transition-state theory on r²SCAN-D4//PBE0-D3(BJ) run on gas-phase reaction TiCp2Cl2 + H2O → TiCp2Cl(OH) + HCl (remark: not checked against measurements; the barrier from the reactants' complex may be much higher) finished: common logarithm of the pseudo-unimolecular rate constant in s⁻¹ at 200 °C with the co-reactant at 100 Pa = -7.0, common logarithm of the pseudo-unimolecular rate constant in s⁻¹ at 300 °C with the co-reactant at 100 Pa = -5.4, common logarithm of the pseudo-unimolecular rate constant in s⁻¹ at 400 °C with the co-reactant at 100 Pa = -4.4
transition-state theory on CCSD(T)//PBE0-D3(BJ) run on the gas-phase reaction AlHMe2 + H2O → AlMe2(OH) + H2 (remark: not checked against measurements; the reactants first form a complex; the barrier from the reactants' complex may be much higher) finished: common logarithm of the pseudo-unimolecular rate constant in s⁻¹ at 200 °C with the co-reactant at 100 Pa = 4.6, common logarithm of the pseudo-unimolecular rate constant in s⁻¹ at 300 °C with the co-reactant at 100 Pa = 4.3, common logarithm of the pseudo-unimolecular rate constant in s⁻¹ at 400 °C with the co-reactant at 100 Pa = 4.1
transition-state theory on ωB97M-V//PBE0-D3(BJ) run on gas-phase reaction Pt(MeCp)Me3 + NH3 → Pt(MeCp)Me2(NH2) + CH4 (remark: not checked against measurements; the barrier from the reactants' complex may be much higher) finished: common logarithm of the pseudo-unimolecular rate constant in s⁻¹ at 200 °C with the co-reactant at 100 Pa = -20.8, common logarithm of the pseudo-unimolecular rate constant in s⁻¹ at 300 °C with the co-reactant at 100 Pa = -16.7, common logarithm of the pseudo-unimolecular rate constant in s⁻¹ at 400 °C with the co-reactant at 100 Pa = -13.9
transition-state theory on ωB97M-V//PBE0-D3(BJ) run on gas-phase reaction Sn(hfac)2 + H2O → Sn(OH)(hfac) + Hhfac, hfac: hexafluoroacetylacetonato (remark: not checked against measurements; the saddle lies below the separated products; the barrier from the reactants' complex may be much higher) finished: common logarithm of the pseudo-unimolecular rate constant in s⁻¹ at 200 °C with the co-reactant at 100 Pa = -2.2, common logarithm of the pseudo-unimolecular rate constant in s⁻¹ at 300 °C with the co-reactant at 100 Pa = -1.5, common logarithm of the pseudo-unimolecular rate constant in s⁻¹ at 400 °C with the co-reactant at 100 Pa = -0.9
transition-state theory on ωB97M(2)//PBE0-D3(BJ) run on gas-phase reaction Mg(iPr-amd)2 + NH3 → Mg(NH2)(iPr-amd) + HiPr-amd, iPr-amd: N,N'-diisopropylacetamidinato (remark: not checked against measurements; the saddle lies below the separated products; the reactants first form a complex; the barrier from the reactants' complex may be much higher) finished: common logarithm of the pseudo-unimolecular rate constant in s⁻¹ at 200 °C with the co-reactant at 100 Pa = -2.9, common logarithm of the pseudo-unimolecular rate constant in s⁻¹ at 300 °C with the co-reactant at 100 Pa = -0.5, common logarithm of the pseudo-unimolecular rate constant in s⁻¹ at 400 °C with the co-reactant at 100 Pa = 1.2
transition-state theory on ωB97M(2)//PBE0-D3(BJ) run on gas-phase reaction TiCp2Me2 + SiH4 → TiCp2HMe + SiH3Me (remark: not checked against measurements) finished: common logarithm of the pseudo-unimolecular rate constant in s⁻¹ at 200 °C with the co-reactant at 100 Pa = -11.0, common logarithm of the pseudo-unimolecular rate constant in s⁻¹ at 300 °C with the co-reactant at 100 Pa = -8.9, common logarithm of the pseudo-unimolecular rate constant in s⁻¹ at 400 °C with the co-reactant at 100 Pa = -7.4
transition-state theory on ωB97M(2)//PBE0-D3(BJ) run on the gas-phase reaction TiI4 + H2O → TiI3(OH) + HI (remark: not checked against measurements; the barrier from the reactants' complex may be much higher) finished: common logarithm of the pseudo-unimolecular rate constant in s⁻¹ at 200 °C with the co-reactant at 100 Pa = -3.4, common logarithm of the pseudo-unimolecular rate constant in s⁻¹ at 300 °C with the co-reactant at 100 Pa = -2.1, common logarithm of the pseudo-unimolecular rate constant in s⁻¹ at 400 °C with the co-reactant at 100 Pa = -1.2
transition-state theory on r²SCAN-D4//PBE0-D3(BJ) run on gas-phase reaction In(NEt2)3 + NH3 → In(NH2)(NEt2)2 + HNEt2 (remark: not checked against measurements; the saddle lies below the separated products; the reactants first form a complex; the barrier from the reactants' complex may be much higher) finished: common logarithm of the pseudo-unimolecular rate constant in s⁻¹ at 200 °C with the co-reactant at 100 Pa = 5.0, common logarithm of the pseudo-unimolecular rate constant in s⁻¹ at 300 °C with the co-reactant at 100 Pa = 4.4, common logarithm of the pseudo-unimolecular rate constant in s⁻¹ at 400 °C with the co-reactant at 100 Pa = 4.0
transition-state theory on PBE0-D3(BJ) run on gas-phase reaction Mg(EtCp)2 + HF → Mg(EtCp)F + EtCpH (remark: not checked against measurements; the saddle lies below the separated products; the reactants first form a complex; the barrier from the reactants' complex may be much higher) finished: common logarithm of the pseudo-unimolecular rate constant in s⁻¹ at 200 °C with the co-reactant at 100 Pa = 6.8, common logarithm of the pseudo-unimolecular rate constant in s⁻¹ at 300 °C with the co-reactant at 100 Pa = 6.1, common logarithm of the pseudo-unimolecular rate constant in s⁻¹ at 400 °C with the co-reactant at 100 Pa = 5.6
transition-state theory on r²SCAN-D4//PBE0-D3(BJ) run on gas-phase reaction SiHMe3 + HF → SiHMe2F + CH4 (remark: not checked against measurements; the barrier from the reactants' complex may be much higher) finished: common logarithm of the pseudo-unimolecular rate constant in s⁻¹ at 200 °C with the co-reactant at 100 Pa = -11.4, common logarithm of the pseudo-unimolecular rate constant in s⁻¹ at 300 °C with the co-reactant at 100 Pa = -8.9, common logarithm of the pseudo-unimolecular rate constant in s⁻¹ at 400 °C with the co-reactant at 100 Pa = -7.1
transition-state theory on ωB97M(2)//PBE0-D3(BJ) run on the gas-phase reaction Si2Cl6 + H2O → SiCl3(OH) + SiHCl3 (remark: not checked against measurements; the barrier from the reactants' complex may be much higher) finished: common logarithm of the pseudo-unimolecular rate constant in s⁻¹ at 200 °C with the co-reactant at 100 Pa = -14.2, common logarithm of the pseudo-unimolecular rate constant in s⁻¹ at 300 °C with the co-reactant at 100 Pa = -11.2, common logarithm of the pseudo-unimolecular rate constant in s⁻¹ at 400 °C with the co-reactant at 100 Pa = -9.0
transition-state theory on PBE0-D3(BJ) run on gas-phase reaction Mo(acac)3 + H2 → MoH(acac)2 + Hacac, acac: acetylacetonato (remark: not checked against measurements; the saddle lies below the separated products; oxidative addition wasn't searched) finished: common logarithm of the pseudo-unimolecular rate constant in s⁻¹ at 200 °C with the co-reactant at 100 Pa = -9.1, common logarithm of the pseudo-unimolecular rate constant in s⁻¹ at 300 °C with the co-reactant at 100 Pa = -6.8, common logarithm of the pseudo-unimolecular rate constant in s⁻¹ at 400 °C with the co-reactant at 100 Pa = -5.1